Computed values

α-cristobalite SiO2(101) surface with 4.9 single silanol groups per nm², band of the antisymmetric deformation of CH3 bonded to N (12 modes per cell) at the reacting site after the step O-H* + HfCp(NMe2)3 → O-Hf(NMe2)3* + CpH, supercell cross-section 1.6 nm² by PBEsol (remark: not checked against measurements; the product may have lower forms; rough, from few k-points) → IR intensity per cell summed over both in-plane directions 95 km/mol